## the reaction SiFI3* → SiI3* + F* on Si-terminated C49-TiSi2(021) (axes a < c < b)
harmonic transition-state theory on r2SCAN+rVV10//rev-vdW-DF2 results
remark: the same calculation in rev-vdW-DF2 missed its lab check on barriers; the surface itself rearranges; an adsorbate has partly split; the path may rise further; only an estimate, as no saddle converged
log10 of the reverse reaction rate per site in s⁻¹ at unit coverages and 300 °C: 2.1

## loss of the (CH₃)₃CN ligand from W((CH₃)₃CN)* to the W(110) surface, leaving W*
harmonic transition-state theory on optB88-vdW//rev-vdW-DF2 results
remark: the same calculation in rev-vdW-DF2 missed its lab check on barriers
log10 of the reverse reaction rate per site in s⁻¹ at unit coverages and 300 °C: 4.1

## the reaction Pt(MeCp)(CH3)3* → Pt(MeCp)(CH3)2* + CH3* on Pt(111)
harmonic transition-state theory on rev-vdW-DF2 results
remark: this method missed its lab check on barriers; an adsorbate's ring lies on the surface, and has nearly left its metal; only an estimate, as no saddle converged
log10 of the reverse reaction rate per site in s⁻¹ at unit coverages and 300 °C: -11.0

## the reaction CH3OH* → CH2OH* + H* on Mo(110) precovered with 6.2 I per nm², 1.12 nm² cell
harmonic transition-state theory on RPBE//rev-vdW-DF2 results
log10 of the reverse reaction rate per site in s⁻¹ at unit coverages and 300 °C: 5.1
log10 of the reactive uptake coefficient at 300 °C, excluding site blocking by the layer: -18.9

## the reaction CH3CH2I* → CH3CHI* + H* on Ir(111) precovered with 1.9 (Cp) per nm², 1.61 nm² cell
harmonic transition-state theory on RPBE//rev-vdW-DF2 results
remark: the layer has a lower arrangement that the search missed; further bonds break past the saddle
log10 of the reverse reaction rate per site in s⁻¹ at unit coverages and 300 °C: 5.0

## elementary step Si₂H₆(ads) + I(ads) → SiH₃SiH₂(ads) + HI(ads) on the Si-terminated (110) surface of Mo₅Si₃
harmonic transition-state theory on r2SCAN+rVV10//rev-vdW-DF2 results
remark: the same calculation in rev-vdW-DF2 missed its lab check on barriers; the path's real top is probably higher; only an estimate, as no saddle converged; a reactant or product has no intact minimum
log10 of the reverse reaction rate per site in s⁻¹ at unit coverages and 300 °C: 11.5

## elementary step cyclo[C(CH₃)CH₂CH₂CH₂CH]* → cyclo[C(CH₃)CH₂CH₂CHCH]* + H* on ZrSi₂(021) with Si termination (lattice setting c < a < b)
harmonic transition-state theory on RPBE//rev-vdW-DF2 results
log10 of the reverse reaction rate per site in s⁻¹ at unit coverages and 300 °C: 0.6
base-10 logarithm of the reactive sticking coefficient at 300 °C: -16.2

## the reaction Si3H8* → SiH3SiHSiH3* + H* on Si-terminated NiSi2(111) precovered with 1.7 PF3 per nm², 1.15 nm² cell
harmonic transition-state theory on RPBE//rev-vdW-DF2 results
remark: an adsorbed state may be short-lived
log10 of the reverse reaction rate per site in s⁻¹ at unit coverages and 300 °C: -0.5

## SiH₂Cl₂* → SiHCl₂* + H* on Cl-precovered, Si-terminated Mo₃Si(110) (8.9 Cl/nm²), 1.35 nm² cell
harmonic transition-state theory on optB88-vdW//rev-vdW-DF2 results
remark: the same calculation in rev-vdW-DF2 missed its lab check on clean surfaces' barriers; the layer rearranges into a higher form than its reference, and a lower one may exist; the barrier may be too low, as DFT didn't follow the whole path
log10 of the reverse reaction rate per site in s⁻¹ at unit coverages and 300 °C: 4.1

## reaction Ru(EtCp)(dmpd)* → Ru(cyclo[C(CHCH3)CHCHCHCH])(dmpd)* + H* on Ru(0001), dmpd: 2,4-dimethylpentadienyl
harmonic transition-state theory on optB88-vdW//rev-vdW-DF2 results
remark: the same calculation in rev-vdW-DF2 missed its lab check on barriers; an adsorbate's ring lies on the surface, and has nearly left its metal
log10 of the reverse reaction rate per site in s⁻¹ at unit coverages and 300 °C: -12.3

## SiH₂Cl₂* → SiHCl₂* + H* on Co/Si-terminated CoSi(100) with 3.4 preadsorbed CH₂CHCH₂ per nm², 1.17 nm² cell
harmonic transition-state theory on r2SCAN+rVV10//rev-vdW-DF2 results
remark: the same calculation in rev-vdW-DF2 missed its lab check on clean surfaces' barriers; the layer rearranges into a higher form than its reference, and a lower one may exist; the slab's lower magnetic state isn't used
log10 of the reverse reaction rate per site in s⁻¹ at unit coverages and 300 °C: 10.1
log10 of the reactive uptake coefficient at 300 °C, excluding site blocking by the layer: 0.0

## the reaction Rh(acac)3* → Rh(CH3C(O)CHC(CH2)O)(acac)2* + H* on Rh(100), acac: acetylacetonate
harmonic transition-state theory on RPBE//rev-vdW-DF2 results
log10 of the reverse reaction rate per site in s⁻¹ at unit coverages and 300 °C: 4.6
base-10 logarithm of the reactive sticking coefficient at 300 °C: -19.0

## surface reaction SiCl₄_ads → SiCl₃_ads + Cl_ads on single-crystal Ni(111)
harmonic transition-state theory on RPBE//rev-vdW-DF2 results
log10 of the reverse reaction rate per site in s⁻¹ at unit coverages and 300 °C: -2.2
base-10 logarithm of the reactive sticking coefficient at 300 °C: -14.3

## dissociation of adsorbed AlH₂(acac) into AlH(acac)* and H* on Co(0001), acac: acetylacetonate
harmonic transition-state theory on rev-vdW-DF2 results
remark: this method missed its lab check on barriers
log10 of the reverse reaction rate per site in s⁻¹ at unit coverages and 300 °C: 4.2
base-10 logarithm of the reactive sticking coefficient at 300 °C: 0.0

## the reaction CH2N* → CH2* + N* on Si/Ti-terminated Ti5Si3(0001)
harmonic transition-state theory on optB88-vdW//rev-vdW-DF2 results
remark: the same calculation in rev-vdW-DF2 missed its lab check on barriers; the program warned about an electronic state; an adsorbed atom has sunk below the surface
log10 of the reverse reaction rate per site in s⁻¹ at unit coverages and 300 °C: -21.1

## dissociation of Al(N(CH₃)₂)2(acac)* into Al(N(CH₃)₂)(acac)* and N(CH₃)₂* on Al/Ru-terminated RuAl(110), acac: acetylacetonate
harmonic transition-state theory on RPBE//rev-vdW-DF2 results
log10 of the reverse reaction rate per site in s⁻¹ at unit coverages and 300 °C: -2.2
base-10 logarithm of the reactive sticking coefficient at 300 °C: -18.2

## reaction HCl* → Cl* + H* on Si-terminated PtSi(011) (axes b < a < c) precovered with 6.3 Cl per nm², 1.58 nm² cell
harmonic transition-state theory on rev-vdW-DF2 results
remark: this method missed its lab check on clean surfaces' barriers; the layer rearranges into a higher form than its reference, and a lower one may exist; the surface itself rearranges
log10 of the reverse reaction rate per site in s⁻¹ at unit coverages and 300 °C: 6.9

## reaction SiH4* + Cl* → SiH3* + HCl* on Ni-terminated δ-Ni2Si(100) (axes b < a < c) precovered with 5.7 Cl per nm², 1.05 nm² cell
harmonic transition-state theory on RPBE//rev-vdW-DF2 results
remark: an adsorbed state may be short-lived; the barrier may be too high, as the path starts above the reactants' lowest state
log10 of the reverse reaction rate per site in s⁻¹ at unit coverages and 300 °C: 2.2

## the reaction Mo(HCl)(NH)* → Mo(NH)* + HCl* on Mo/N-terminated β-Mo2N(001)
harmonic transition-state theory on RPBE//rev-vdW-DF2 results
remark: the program warned about an electronic state
log10 of the reverse reaction rate per site in s⁻¹ at unit coverages and 300 °C: 9.3

## W–Cl bond scission in WCl* to give W* and Cl* on Si-terminated tetragonal WSi₂(112) in the presence of 14.5 preadsorbed O per nm², 1.24 nm² cell
harmonic transition-state theory on r2SCAN+rVV10//rev-vdW-DF2 results
remark: the same calculation in rev-vdW-DF2 missed its lab check on clean surfaces' barriers; the surface itself rearranges; the layer rearranges into a higher form than its reference, and a lower one may exist; an adsorbed state may be short-lived; the layer has a lower arrangement that the search missed; the barrier may be too high, as the path starts above the reactants' lowest state; may include a further rebuilding of the surface; no saddle, and the path may rise further
log10 of the reverse reaction rate per site in s⁻¹ at unit coverages and 300 °C: -4.6

## the reaction SiH3Cl* → SiH3* + Cl* on Si-terminated tetragonal MoSi2(112) precovered with 1.8 C6H6 per nm², 1.65 nm² cell
harmonic transition-state theory on optB88-vdW//rev-vdW-DF2 results
remark: the same calculation in rev-vdW-DF2 missed its lab check on clean surfaces' barriers; an adsorbed state may be short-lived
log10 of the reverse reaction rate per site in s⁻¹ at unit coverages and 300 °C: -0.9

## reaction cyclo[CH(SiI₂)CHCHCHCH]* → (Cp)* + SiI₂* on Co/Si-terminated CoSi₂(110)
harmonic transition-state theory on r2SCAN+rVV10//rev-vdW-DF2 results
remark: the same calculation in rev-vdW-DF2 missed its lab check on barriers; an adsorbate has partly split; further bonds break past the saddle
log10 of the reverse reaction rate per site in s⁻¹ at unit coverages and 300 °C: 7.1

## dissociation of adsorbed AlH(CH₃)₂I into adsorbed AlH(CH₃)I and CH₃ on the (101) surface of θ-CuAl₂, Al/Cu-terminated
harmonic transition-state theory on r2SCAN+rVV10//rev-vdW-DF2 results
remark: the same calculation in rev-vdW-DF2 missed its lab check on barriers; the surface itself rearranges; the barrier may be far too high, as the path may not begin at the reactant's lowest pose
log10 of the reverse reaction rate per site in s⁻¹ at unit coverages and 300 °C: 3.8

## the reaction SiI3CH3* → CH3* + SiI3* on Sc/Si-terminated ScSi(010) (axes c < a < b)
harmonic transition-state theory on optB88-vdW//rev-vdW-DF2 results
remark: the same calculation in rev-vdW-DF2 missed its lab check on barriers; it probably has a faster way to split; only an estimate, as no saddle converged; a reactant or product has no intact minimum
log10 of the reverse reaction rate per site in s⁻¹ at unit coverages and 300 °C: -5.5